Simulation summary

PET-MAD-S 1.6 (machine-learned potential) run on K4Sn4As2BiSb (space group I4mm, tetragonal) finished: energy of formation = -0.3 eV/atom
TASK run on TiHf2S3Se3 (space group R3, rhombohedral) finished: hole mass (harmonic mean over directions) = 0.307 m_e
evGW0@r2SCAN run on cristobalite-type germanium oxide (space group P41212, tetragonal) finished: computed band gap = 6.8 eV; vs experimental value: GeO2 (amorphous): optical gap 5.6 eV (absorption edge, fused glass)
DFT-PBEsol run on Ca2Pb3O8 (space group C2/m, monoclinic) finished: volume = 15 Å³/atom
rev-vdW-DF2 run on 1T-titanium disulphide, +2% uniaxial strain along [0001] finished: density of states within about 0.2 eV of the Fermi level = 0.174 states/eV per atom, mean Fermi velocity = 2.941 10⁵ m/s, energy relative to the unstrained cell = 0.427 meV/atom, uniaxial stress, positive in tension = 0.679 GPa
vdW-DF2 run on Sb2SSeTe (space group C2/m, monoclinic), -1% biaxial strain in the (100) plane (remark: doubtful: the gap is so narrow that the bands may be crossed or inverted) finished: computed smallest direct gap = 0.083 eV
rev-vdW-DF2 run on Cu6Hf2TaAs6 (space group P-31m, trigonal), +3% biaxial strain in the (11-20) plane finished: density of states within about 0.4 eV of the Fermi level = 0.375 states/eV per atom
GW (G₀W₀@r2SCAN) run on Ag4Zn2SnSiO8 (space group P1), -0.8% biaxial strain in the (100) plane finished: computed smallest direct gap = 1.492 eV
AM05 run on CaTiO3 (space group Amm2) finished: hole mass (harmonic mean over directions) = 1.253 m_e
DFT-r2SCAN run on NaCuPS4 (space group I-4, tetragonal) finished: net moment = 0.1 μB/atom
DFT-r2SCAN run on HfMnCoRh (space group F-43m, cubic) finished: density of states within about 0.2 eV of the Fermi level = 0.316 states/eV per atom, mean Fermi velocity = 4.745 10⁵ m/s, spin polarisation near the Fermi level = 67.51 %, shear modulus (Hill average) = 68.90 GPa, Young's modulus (Hill average) = 182.4 GPa, elastic constant C11 = 229.1 GPa
SCAN run on ordered Hf0.5Ti0.5MoO4 (space group P2/m, monoclinic) finished: density of states within about 0.4 eV of the Fermi level = 0.296 states/eV per atom, spin polarisation near the Fermi level = 99.41 %, largest spin moment on one atom = 1.722 μB